| compound | system | method | remark | result |
|---|---|---|---|---|
| reaction Ru(dmpd)2* + O* → Ru(dmpd)* + CH3C(CH2)CHC(CH3)CH2O* on Ru(0001) | dmpd: 2,4-dimethylpentadienyl | harmonic transition-state theory on rev-vdW-DF2 | this method missed its lab check on barriers; only an estimate, as no saddle converged | log10 of the forward reaction rate per site in s⁻¹ at unit coverages and 200 °C 5.5; log10 of the forward reaction rate per site in s⁻¹ at unit coverages and 300 °C 7.1; log10 of the forward reaction rate per site in s⁻¹ at unit coverages and 400 °C 8.2; common logarithm of the rate constant of the back reaction in s⁻¹ per site, at 300 °C and unit coverages -12.3 |
| CH3CCHCCH(a) → CH2CCHCCH(a) + H(a) on the Mo(321) facet | - | harmonic transition-state theory on rev-vdW-DF2 | this method missed its lab check on barriers | 200 °C forward rate constant, log10(k/s⁻¹) 9.0; 300 °C forward rate constant, log10(k/s⁻¹) 9.6; 400 °C forward rate constant, log10(k/s⁻¹) 10.1; common logarithm of the rate constant of the back reaction in s⁻¹ per site, at 300 °C and unit coverages 7.0 |